Simulation summary

a (11-20)-oriented ZnMg3O4 surface (P3m1, trigonal) (4.8 Å film) was studied in TPSS, where its VBM depth below vacuum equals 5.22 eV.
Within DFT-PBE, the (100) surface of W2Mo (C2/m) (4.8 Å film) is found to have a mean nearest-neighbour distance of 2.686 Å, a distance between the top and bottom atomic planes of the slab of 2.962 Å and a shortest nearest-neighbor distance of 2.685 Å.
Within DFT (LDA), a (001) slab of Al2Cu3 (about 10 Å thick ({103} on the underlying tetragonal axes), with Co for the outermost Al) is found to have a work function φ of 4.90 eV.
Within DFT-PBE, the (10-10) surface of RhCo (R-3m) (4.6 Å film) is found to have a work function φ of 4.74 eV.
a (001)-oriented TaSTe surface (I-4m2, tetragonal) (5.2 Å film) was studied in vdW-DF2, where its density of states N(E) averaged over approximately EF ± 0.2 eV equals 0.476 states/eV per atom.
Within DFT-r2SCAN, substitutional S on the P site (SP) in Pb2PF (R-3m, rhombohedral) (25% S) is found to have a lattice constant a of 4.167 Å, a c of 18.26 Å, a mean distance between the dopant and its 6 nearest neighbours of 2.932 Å and a relative change in volume per atom of 0.448 %.
Within DFT-PBEsol, Ga substituting for Mg in MgZnSe2 (P3m1) (11.1% Ga) (remark: doubtful) is found to have a net magnetic moment of the simulation cell (spin only) of 0.490 Bohr magnetons and a maximum local spin moment of 0.129 Bohr magnetons.
Sc5Al2N7 (R-3m) was studied in WC, where its calculated electronic gap between occupied and empty levels equals 0.090 eV.
A neutral vacancy on the Mg sublattice (VMg) (6-fold site) in TiMg2SiO6 (Cm, monoclinic) (30-atom cell) was studied in mBJ, where its net magnetic moment of the simulation cell (spin only) equals 2 Bohr magnetons and its maximum local spin moment equals 0.658 Bohr magnetons.
Within HSE03, a (11-20)-oriented Pb5S4Te surface (R-3m, rhombohedral) (8.6 Å film) is found to have a VBM depth below vacuum of 4.98 eV.
Within AM05, Zr2NbC2N (P-3m1) (remark: doubtful: it includes the strain energy of another functional's geometry) is found to have a formation energy of -1.27 eV atom⁻¹.
I substituting for Te in IrTe2 (P-3m1) (1 in 18) was studied in PBE+D3(BJ), where its lattice constant a equals 3.955 Å, its c equals 5.284 Å, its mean distance between the dopant and its 3 nearest neighbours equals 2.694 Å and its relative change in volume per atom equals 0.514 %.
Within PBE+D3(BJ), neutral antisite Te on the S sublattice (TeS) (site 3 of 3) in Nb2S3Te (P3m1, trigonal) (24-atom cell) is found to have an average nearest-neighbor outward relaxation at the defect site of 0.129 Å and a maximum atomic displacement in the host lattice of 0.131 Å.
Within DFT-r2SCAN, a (11-20)-oriented yttrium hypocarbide electride surface (7.2 Å film) (remark: doubtful: it includes the strain energy of another functional's geometry) is found to have a γ_surf of 1.36 J/m^2.
Within DFT-PBEsol, SnSi7C8 (R3m, rhombohedral) is found to have a lattice constant a of 3.142 Å and a c of 61.82 Å.
Within HSE06@PBE, neutral antisite S on the Sn sublattice (SSn) in a sheet of stannic sulfide (36-atom cell) is found to have a VBM depth below vacuum of 7.04 eV.
A 2D sheet of SnGePCl (Pmn21, orthorhombic) (2 layers) was studied in rev-vdW-DF2, where its VBM depth below vacuum equals 5.74 eV.
Within DFT-PBE, NbTa2HfC4 (Cmmm, orthorhombic) is found to have a B0 of 299 GPa.
Within PET-OMat-S (machine-learned potential), a neutral vacancy on the Ga sublattice (VGa) (site 1 of 3) in AlGa3In2N6 (P3m1, trigonal) (36-atom cell, from the pure elements) is found to have an E_f of 6.93 eV.
Within DFT-PBEsol, K substituting for Ba in Ba2HfZrO6 (P4/mmm) (25% K) is found to have a lattice constant a of 5.896 Å, a c of 4.169 Å, a mean distance between the dopant and its 12 nearest neighbours of 2.986 Å and a relative change in volume per atom of -0.255 %.
A neutral vacancy on the Se sublattice (VSe) (site 1 of 3) in SnPb4Se5 (C2/m, monoclinic) (30-atom cell) was studied in HSEsol, where its calculated maximum bandgap in the neighbourhood of the Fermi energy equals 0.211 eV and its calculated electronic gap between occupied and empty levels equals 0.211 eV.
Within PET-OMat-S (machine-learned potential), Ba2ZnPBi (Ima2) is found to have a volume of 34.1 A^3/atom.
ScCu2GaO4 (P-3m1) was studied in r2SCAN+D3(BJ), where its calculated direct gap Eg,dir equals 2.123 eV.
Within RPBE, L11 CuNi is found to have a magnetic moment per atom of 0.07 μ_B/atom.
Nb3Te4 (P63/m, hexagonal) was studied in PW91 (remark: doubtful: it includes the strain energy of another functional's geometry), where its formation energy equals -0.41 eV atom⁻¹.
Within HSE06@PBE, a 2D sheet of GaInSeTe (Cm, monoclinic) (2 layers) is found to have a calculated direct gap Eg,dir of 1.458 eV.
Within PBEsol+U, a (100)-oriented RuTiO4 surface (Cmmm, orthorhombic) (9.7 Å film) is found to have a work function φ of 5.82 eV.
Within DFT-PBEsol, substitutional Al on the Si site (AlSi) (site 1 of 3) in SiGe (Imm2, orthorhombic) (1 in 15) is found to have a lattice constant a of 3.948 Å, a b of 3.950 Å, a c of 16.63 Å, a mean distance between the dopant and its 4 nearest neighbours of 2.454 Å and a relative change in volume per atom of 0.833 %.
Substitutional Mg on the Ga site (MgGa) in GaIn2As2Sb (P3m1, trigonal) (1 in 4) was studied in DFT (LDA), where its density of states N(E) averaged over approximately EF ± 0.4 eV equals 0.129 states/eV per atom.
Within DFT-PBEsol, a neutral vacancy on the S sublattice (VS) in zinc blende cadmium monosulfide (F-43m, cubic) (32-atom cell) is found to have an average nearest-neighbor outward relaxation at the defect site of -0.428 Å and a maximum atomic displacement in the host lattice of 0.428 Å.
a (001)-oriented Sn2Ni3Sb2 surface (C2/m, monoclinic) (10.1 Å film) was studied in DFT-r2SCAN (remark: doubtful: it includes the strain energy of another functional's geometry), where its γ_surf equals 0.71 J/m^2.
The (10-11) surface of LaCu2 (P6/mmm) (10.5 Å film) was studied in DFT-PBEsol, where its density of states N(E) averaged over approximately EF ± 0.2 eV equals 0.796 states/eV per atom.